r2SCAN+U predicts that NaMnSi2O6 in C2/c, No. 15 (absolute temperature 300 K) has a median mean free path Λ of thermal energy carriers of 37 nm, a median group speed of heat-conducting phonon modes of 4.0 km/s and a median lifetime of the phonons responsible for heat conduction of 8.3 ps.